Calculated properties

We ran B3LYP-D4/C-PCM on the third transition state in the aqueous cleavage of the Si-N bond of Si(NH2)3-NH2 (a cluster model of silicon nitride) by HF with acetic acid (3 further explicit waters, etchant at 1 mol/L, its parts already together, associative path; at this point: Si-O forms) and found that its Si-N distance (bond to the leaving group) is 1.934 Å, its magnitude of the imaginary frequency is 54 cm-1, its Si-O distance (forming bond) is 2.880 Å and its angle between the forming bond and the bond to the leaving group is 83 degrees.